When a surface Mo atom (bonded to O and 10 Mo, and to O and C of the adsorbate; 1.1 Å below the adsorbate-free surface's top heavy atom) beside reacted tricarbonyl(2,3-dimethylbutadiene)ruthenium (split into C8H10O2Ru (on Mo and O) and CO (on Mo)) on p(2×1)-O/Mo(110) (0.5 ML, threefold hollow) (surface concentration Γ = 0.89 nm⁻²) is calculated with r²SCAN ΔSCF on r²SCAN+rVV10 geometries (remark: its lab check passed, but had no case like this; other products may be lower), the molybdenum 3d5/2 electron binding energy below the Fermi level after calibration against a single experimental peak is 228.24 eV, the ΔEB(Mo 3d5/2) relative to the substrate line is 0.35 eV, the Mo 3d5/2 initial-state shift vs. the substrate line is 0.48 eV and the final-state contribution to the Mo 3d5/2 core-level shift relative to the substrate peak is -0.13 eV.